- wurtzite BeO in P63mc, (11-20) surface, 10.8 Å film: HSE06@PBE ionization potential 8.67 eV
- CdI2-type FeI$_{2}$, neutral Fe vacancy (V$_\text{Fe}$), 24-atom cell: rev-vdW-DF2 density of states within about 0.4 eV of the Fermi level 1.093 states/eV per atom, spin polarisation near the Fermi level -19.06 %, net spin moment of the cell 3.19 μB, largest spin moment on one atom 3.419 μB
- cubic perovskite KMnF$_{3}$ in Pm$\bar{3}$m, no. 221: LDA+U (remark: not the ground state) largest spin moment on one atom 4.695 μB [experiment: ordered moment = 5.1 μB (perovskite, for Mn, neutron diffraction)]
- Mo$_{2}$Se$_{3}$S, 2D sheet: HSE06 (remark: doubtful) electron affinity 3.48 eV
- TiZrN$_{2}$ in R$\bar{3}$m, no. 166, neutral N vacancy (V$_\text{N}$), 28-atom cell: PBE mean outward shift of the defect site's first shell of neighbours 0.087 Å, largest shift of a host atom 0.124 Å
- α-quartz SiO$_{2}$ in P3$_{2}$21, no. 154, (0001) face, 10.9 Å film: PBEsol mean distance to the nearest neighbour 1.598 Å, distance between the film's outermost nuclei 9.995 Å, shortest distance between two atoms 1.520 Å
- L12 Ni$_{3}$Fe, (111) face, 8.1 Å film: LDA magnetic moment 1.17 μB/atom
- alpha-Sr$_{3}$P$_{2}$O$_{8}$ in R$\bar{3}$m, no. 166, neutral P vacancy (V$_\text{P}$), 52-atom cell, from the pure elements: SevenNet-0 (machine-learned potential) formation energy 12.62 eV
- TiTaC$_{2}$ in R$\bar{3}$m, no. 166, W atom occupying a Ta lattice site (W$_\text{Ta}$), 1 in 8: r2SCAN substitution energy 1.76 eV
- HfN in P6$_{3}$/mmc, no. 194, neutral O in an interstitial position (O$_\text{i}$), under -3% of biaxial strain in the (0001) plane, 36-atom cell, Hf-rich: MACE-MPA-0 (machine-learned potential) formation energy -0.07 eV
- Si$_{3}$Ge$_{2}$C$_{3}$ in Fmm2, no. 42, (110) face, 9.5 Å film: vdW-DF-cx ionization potential 4.73 eV
- CoAl$_{3}$ in P4/mmm, no. 123, Au atom occupying a Co lattice site (Au$_\text{Co}$), 1 in 8: LDA (remark: doubtful: it includes the strain energy of another functional's geometry) substitution energy 1.00 eV
- In$_{2}$Ga$_{2}$PAs$_{3}$ in R3m, no. 160, neutral H in an interstitial position (H$_\text{i}$), 32-atom cell: PBEsol+D3(BJ) calculated gap between filled and empty levels 0.000 eV
- Mn$_{2}$AsPS$_{6}$, 2D sheet: PBEsol mean distance to the nearest neighbour 2.189 Å, height between the outermost atoms 3.101 Å, lattice constant a 5.894 Å, mean distance from P to its 4 nearest neighbours 2.152 Å, mean distance from As to its 4 nearest neighbours 2.414 Å
- Ni$_{3}$RuPt$_{2}$ in C2/m, no. 12: PBE (remark: doubtful: it includes the strain energy of another functional's geometry) formation energy 0.02 eV/atom
- Mg$_{5}$ZnO$_{6}$ in C2/m, no. 12, Au atom occupying a Mg lattice site (Au$_\text{Mg}$) (site 3 of 3), 6.67% Au: HSE06@PBE (remark: doubtful) calculated widest gap near the Fermi level 1.761 eV
- WMoS$_{2}$Te$_{2}$ in Pm, no. 6, Sb atom occupying a S lattice site (Sb$_\text{S}$) (site 4 of 4), 12.5% Sb: LDA density of states within about 0.4 eV of the Fermi level 0.324 states/eV per atom
- PdPtTe$_{2}$ in C2/m, no. 12: PET-OMAD-S (machine-learned potential) lowest optical phonon at the zone centre (negative if imaginary) 48.95 cm⁻¹
- wurtzite MgO in P6$_{3}$mc, no. 186, neutral Cu in an interstitial position (Cu$_\text{i}$), 36-atom cell, O-rich: r2SCAN formation energy 5.80 eV
- AuGa in Pnma, no. 62, (001) face, 12.9 Å film: PBE density of states within about 0.2 eV of the Fermi level 0.334 states/eV per atom
- In$_{2}$AlAs$_{2}$Sb in P3m1, no. 156: PBEsol (remark: without LO-TO splitting) highest zone-center phonon 341 cm-1
- Cd$_{2}$I$_{3}$Cl in R$\bar{3}$m, no. 166, 2D sheet, 2 layers: HSE06@PBE calculated smallest direct gap 2.961 eV
- CaSi$_{2}$, (11$\bar{2}$0)-oriented film, about 8 Å thick: r2SCAN density of states within about 0.2 eV of the Fermi level 0.314 states/eV per atom
- In$_{2}$Ga$_{2}$AsN$_{3}$ in Pm, no. 6: AM05 density of states within about 0.4 eV of the Fermi level 0.117 states/eV per atom